Compound; Space group; Case; Method; Remark; Result; measured
BaMgB2O5; C2; +1% biaxial strain in the (100) plane, other dimensions held; AK13; -; calculated band gap 6.9 eV; -
SrCu2GeS2Se2; C2, monoclinic; -; r2SCAN; -; volume 23 Å³/atom; -
FeCu4In; F-43m, cubic; -; GAM; not the ground state; net moment 0.6 μB/atom; -
CaCdAsCl; R-3m; on the lattice of CaZnAsCl; rVV10; without LO-TO splitting; top optical phonon 264 cm-1; -
Nb3CN2; Amm2, orthorhombic; -; PBEsol; -; "density of states within about 0.2 eV of the Fermi level 0.261 states/eV per atom; shear modulus (Hill average) 162.8 GPa; Young's modulus (Hill average) 411.7 GPa; Poisson's ratio (Hill average) 0.265; longitudinal speed of sound in a polycrystal 8.137 km/s; transverse speed of sound in a polycrystal 4.604 km/s"; -
ordered Sc0.5In0.5N; Pmma, orthorhombic; -; PBEsol; -; mean electron mass 0.24 m_e; -
VRh3; Pm-3m, cubic; -; PBEsol; without LO-TO splitting; top optical phonon 234 cm-1; -
silver gallate (AgGaO2); I-42d, tetragonal; -; v2-sregTM; -; calculated band gap 0.2 eV; AgGaO2 (α, delafossite, R-3m): band gap = 2.38 eV